MgTaOs$_{2}$ (space group #123); DFT-PBEsol; bulk modulus K: 210 GPa
ScMo$_{2}$Al$_{3}$In (space group #42); DFT-HSE06; bulk modulus K: 142 GPa
Cr8Co (space group I4/mmm); DFT-PBEsol; bulk modulus K: 273 GPa
CoPt$_{3}$Cu$_{8}$Al$_{2}$ (space group #6); EAM (force field); bulk modulus K: 130 GPa
ZrSnS$_{4}$ (space group #4); PET-OMAD-S (machine-learned potential); bulk modulus K: 73 GPa
Ba4CaZn (space group P4/mmm); DFT-PBEsol; bulk modulus K: 13 GPa
ScWCr4 (space group F-43m); MACE-MPA-0 (machine-learned potential); bulk modulus K: 165 GPa
Ag$_{3}$PTe$_{4}$ (space group #31); DFT-PBEsol; bulk modulus K: 45 GPa
Ta2Mo5C3N4 (space group P-6m2); DFT-PBEsol; bulk modulus K: 357 GPa
InGa$_{3}$S$_{4}$ (space group #8); r2SCAN+D3(BJ); bulk modulus K: 38 GPa
InGaAs2 (space group P4/mmm); DFT-r2SCAN; bulk modulus K: 76 GPa
Sc$_{3}$Co$_{2}$Si$_{4}$ (space group #12); DFT-PBEsol; bulk modulus K: 134 GPa
Cd$_{4}$ZnS$_{4}$Se (space group #160); PET-MAD-S 1.6 (machine-learned potential); bulk modulus K: 60 GPa
RuOs$_{2}$Pd$_{4}$ (space group #12); PET-MAD-S 1.6 (machine-learned potential); bulk modulus K: 219 GPa
Pd$_{2}$AuZn$_{3}$ (space group #123); PET-OMat-S (machine-learned potential); bulk modulus K: 126 GPa
MnFe$_{2}$Co$_{2}$ (space group #156); PET-OMat-S (machine-learned potential); bulk modulus K: 72 GPa